Computed values

Calculations on a Ga atom (bonded to 4 O; to 5 O without the defect; 2.46 Å from the defect) at an O vacancy (charge +2; the missing O was bonded to 1 In, 2 Ga and 1 Zn; nearest metals In at 2.4 Å, Ga at 2.5 Å, Zn at 2.5 Å, Ga at 2.7 Å and Ga at 3.3 Å) in InGaZnO4 in a low-density amorphous state at 5.53 g/cm³ with r2SCAN (remark: not checked against measurements; a learned potential made the glass; without the cell's charged background, about 0.2 eV higher per unit of positive charge; with the core hole its sign may differ) yield an initial-state Ga 1s binding-energy shift (relative to its element's mean in the defect-free film) of -0.38 eV and an initial-state Ga 1s binding-energy shift (relative to the same atom without the defect) of -0.30 eV.
With r²SCAN+rVV10 on rescaled PBEsol geometries, we obtain for the (3 3 -1) free surface of NiAl (nickel monoaluminide) (Pm-3m) (unreconstructed, vicinal to (110), second most stable step-edge termination (PBEsol, mid-range chemical potentials), lowest-coordinated atom 7-fold Ni, deficit of 0.5 Al atoms per period relative to bulk plus terraces) (remark: not checked against measurements) a surface energy (chemical potentials midway between the pure elements' limits) of 2.40 J/m2.